Calculated properties

Cs2F6IrK(110) surface (Fm-3m) (film 9.6 angstroms in thickness) was studied in r²SCAN+SOC, where its EA equals 1.6 eV.

The (010) surface of HgZn4S4Se (Imm2) (7.8 Å film) was studied in HSE06, where its EA equals 3.8 eV.

CrNbTe5(001) surface (P21/m) (film 20.1 angstroms in thickness) was studied in HSE06 (remark: doubtful: it includes the strain energy of another functional's geometry), where its surface formation energy equals 0.3 J m⁻².

Within WC, ordered Au4Si0.5Ge0.5O4 (P-4) (remark: doubtful: it includes the strain energy of another functional's geometry) is found to have a ΔEf of -0.5 eV atom⁻¹.

A film with its surfaces parallel to the (001) planes of Ba4InO (with a thickness of about 9 Å, orientation given in the ordered crystal's own axes) was studied in mBEEF, where its work function equals 2.1 eV.

α-uranium(VI) oxide(10-10) surface (P-3m1) (film 9.8 angstroms in thickness) was studied in r²SCAN, where its EA equals 5.8 eV.

Within HSE06, ordered Mg0.25Cd0.25Zn0.5Te0.625Se0.375 (Pm) is found to have a V/N of 29 A^3/atom.

In incorporated on the Ag sublattice (In_Ag) (site 1 of 2) in Ag3TiZn12 (P4/mmm) (1 of 6 replaced) was studied in PET-MAD-S 1.6 (machine-learned potential), where its ΔE_sub equals 0.5 eV.

Within DSH, a neutral vacant Ca site (Va_Ca) in AsCaLaSe (R3m) (cell size N_atoms = 28) is found to have a computed widest band gap in the vicinity of the Fermi level of 0.735 eV, a computed HOMO-LUMO gap of 0.723 eV, a net spin magnetization integrated over the cell of 2 Bohr magnetons and a largest local magnetic moment (spin contribution) of 0.259 Bohr magnetons.

Within PET-OMat-S (machine-learned potential), Ag2HgBr4 (I-4) is found to have an isotropic shear modulus μ (Hill approximation) of 4.87 GPa, a Hill Young's modulus EH of 12.50 GPa, an elastic constant C11 of 13.69 GPa, an elastic constant C12 of 8.80 GPa, an elastic constant C13 of 7.29 GPa and an elastic constant C33 of 12.71 GPa.

A neutral La interstitial (La_i) in As4LaY3 (Cmmm) (cell size N_atoms = 32) was studied in LDA, where its DOS near EF (about ±0.4 eV) equals 0.237 states/eV per atom.

Within rVV10, an isolated sheet of ordered InSe0.75S0.25 (Pm) (N = 2 layers) (remark: doubtful) is found to have an ionisation energy of 5.9 eV.

Within HSE06, neutral O at an interstitial site (O_i) in potassium tetrafluorozincate (I4/mmm) (cell size N_atoms = 35) is found to have a computed widest band gap in the vicinity of the Fermi level of 6.052 eV and a computed HOMO-LUMO gap of 6.052 eV.

Fe3GeV2 (P63/mmc) was studied in GGA-PBEsol, where its DOS near EF (about ±0.4 eV) equals 1.091 states/eV per atom, its near-EF spin polarization equals 8.57 % and its largest local magnetic moment (spin contribution) equals 1.514 Bohr magnetons.

AsMgPSn(010) surface (Cc) (film 12.7 angstroms in thickness) was studied in optPBE-vdW, where its EA equals 4.4 eV.

Within LDA, Al2GaP2Sb(100) surface (I-4m2) (film 6.0 angstroms in thickness) (remark: doubtful) is found to have a work function of 5.1 eV.

As4In2Sr3 (C2/m) was studied in rev-vdW-DF2 (remark: doubtful: it includes the strain energy of another functional's geometry), where its ΔEf equals -0.8 eV atom⁻¹.

Bi incorporated on the Ta sublattice (Bi_Ta) in trirutile nickel tantalate (1 of 8 replaced) was studied in r²SCAN, where its net spin magnetization integrated over the cell equals 8 Bohr magnetons and its largest local magnetic moment (spin contribution) equals 1.689 Bohr magnetons.

NiPtRu6W4 (P1) was studied in r²SCAN, where its mean Pt–neighbor distance (12 nearest neighbors) equals 2.746 Å.

Within PBEsol+D3, a neutral Ba interstitial (Ba_i) in ordered Ba0.5Sr0.25Ca0.25Se (P2/m) (32-atom host supercell, chemical potentials taken from the elemental phases) (remark: doubtful: it includes the strain energy of another functional's geometry) is found to have a ΔEf of 1.8 eV.

Within GGA-PBEsol, the (110) surface of TaPt (Cmcm) (10.8 Å film) is found to have a computed band gap of 0.0 eV. In the lab, bulk TaPt (phase not stated) shows a band gap of 0 eV (a metal, no gap).

Li incorporated on the Mg sublattice (Li_Mg) in CuMg4Ni (P4/mcc) (doped with 6.25% lithium) was studied in r²SCAN, where its DOS near EF (about ±0.4 eV) equals 0.391 states/eV per atom.

Neutral antisite Ge on the C sublattice (Ge_C) (site 2 of 2) in C3Ge3Si2 (Fmm2) (cell size N_atoms = 40) was studied in HSE06, where its computed widest band gap in the vicinity of the Fermi level equals 0.965 eV and its computed HOMO-LUMO gap equals 0.965 eV.

An isolated sheet of F2I2O6Sn was studied in HSE06, where its computed widest band gap in the vicinity of the Fermi level equals 5.057 eV and its computed HOMO-LUMO gap equals 5.057 eV.

Within HSE06, Au2CuSc3(110) surface (P4/mmm) (film 7.0 angstroms in thickness) is found to have a DOS near EF (about ±0.2 eV) of 0.597 states/eV per atom.

Within GGA-PBEsol, As2Ga3P(010) surface (Cmc21) (film 10.2 angstroms in thickness) is found to have a surface formation energy of 0.6 J m⁻².

I substituting for Te (6-fold site) in GeAs2Te4 (R-3m) (1 in 16) was studied in vdW-DF, where its computed widest band gap in the vicinity of the Fermi level equals 0.372 eV and its computed HOMO-LUMO gap equals 0.000 eV.

Ba2NiZn (R3m) was studied in HSE06 (remark: doubtful: it includes the strain energy of another functional's geometry), where its ΔEf equals -0.1 eV atom⁻¹.

A neutral vacant Au site (Va_Au) in AuLa2Si2Zn (P-6m2) (cell size N_atoms = 24) was studied in TM, where its DOS near EF (about ±0.4 eV) equals 0.669 states/eV per atom.

Within LDA, a film with its surfaces parallel to the (010) planes of Br3CaIn (approximately 14 Å thick) is found to have an ionisation energy of 5.9 eV.

Within r²SCAN+rVV10, NiAs-type IrSn is found to have a DOS near EF (about ±0.2 eV) of 0.370 states/eV per atom and a mean Fermi speed of 8.451 10⁵ m/s.

Within r²SCAN+D3(BJ)-ATM, a neutral B vacancy in Nb4InGaB2 (P-6m2) (32-atom cell, from the pure elements) is found to have a ΔEf of 3.3 eV.